Computed values

We ran WC on BaNi2As2 (C2/m) (biaxially strained by +0.8% in the (001) plane) and found that its density of states within about 0.2 eV of the Fermi level is 0.698 states/eV per atom.
We ran GW (G0W0 from PBEsol) on ordered YGa0.5Al0.5O3 (P-6m2) (at the lattice parameters of Sc2GaAlO6) and found that its calculated smallest direct gap is 5.976 eV.
We ran DFT-PBEsol on rhombohedral Sb (R-3m) (biaxially strained by +0.5% in the (0001) plane) and found that its energy relative to the unstrained cell is 0.478 meV/atom and its mean in-plane stress, positive in tension is 0.502 GPa.
We ran PET-OMat-S (machine-learned potential) on In5Al2N7 (C2) (biaxially strained by -0.8% in the (001) plane) and found that its volume is 14 Å³/atom.
When Mg4S2SeTe (Cmmm) is calculated with PET-OMAD-S (machine-learned potential) (remark: without LO-TO splitting), the top optical phonon is 355 cm-1.
We ran PET-OMat-S (machine-learned potential) on LiSbTe2 (R-3m) and found that its volume is 29 Å³/atom.
We ran DFT-PBE on a sheet of GeBiSbSe4 and found that its ionization energy is 5.6 eV.
When α-CsPbI3 is calculated with PBE0@PBE (remark: doubtful: the k-mesh, or the interpolation on it, may be too coarse), the calculated smallest direct gap is 2.471 eV.